DFT results

With r²SCAN ΔSCF on r²SCAN+rVV10 geometries, we obtain for a B atom (in B2H4; bonded to 2 H and B, and to 3 Ta of the surface; one of 2 alike) of reacted B2H6 (split into 2 × BH2 (on Ta) and 2 × H (on Ta)) on clean Ta(110) surface (surface coverage 0.81 nm⁻²) (remark: its lab check passed, but had no case like this; other products may be lower) a B 1s core-level binding energy (CLBE, Fermi-level reference, aligned to one measured peak) of 187.67 eV.
With PBEsol ΔSCF on r²SCAN+rVV10 geometries, we obtain for a B atom (bonded to 3 O of the surface) of the adsorbed product of the step O-H* + (O)2BCl* → (O)3B* + HCl (earlier: BCl3 binds at O-H and loses Cl as HCl, then the grafted group loses Cl as HCl to another O-H) on hydroxylated α-Al2O3(0001), with 15.3 bridging OH per nm² (coverage 0.73 per nm²) (remark: its lab check passed, but had no case like this; the product may have lower forms) a B 1s BE (vs. E_vac of the adsorbate-free surface, one-point calibration to experiment) of 196.21 eV.
With r²SCAN ΔSCF on r²SCAN+rVV10 geometries, we obtain for a B atom (bonded to 3 Cl, and to O of the surface) of intact adsorbed BCl3 on AlN(0001), with OH on three in four of the top Al atoms and H2O on the rest (coverage 1.00 per nm²) (remark: its lab check passed, but had no case like this; the slab has an unscreened polarization field; the surface is metastable, as it has a lower form; the slab's own field lowers the top's lines by roughly 0.55 eV against the substrate's; a bond of the surface opens) a B 1s BE (vs. E_vac of the adsorbate-free surface, one-point calibration to experiment) of 197.53 eV.
Calculations on a B atom (bonded to 3 Cl, and to O of the surface) of intact adsorbed BCl3 on clean m-ZrO₂(1̄11) (surface coverage 0.75 nm⁻²) with HSE06 ΔSCF on r²SCAN+rVV10 geometries (remark: its lab check passed, but had no case like this) yield a B 1s BE (vs. E_vac of the adsorbate-free surface, one-point calibration to experiment) of 197.63 eV.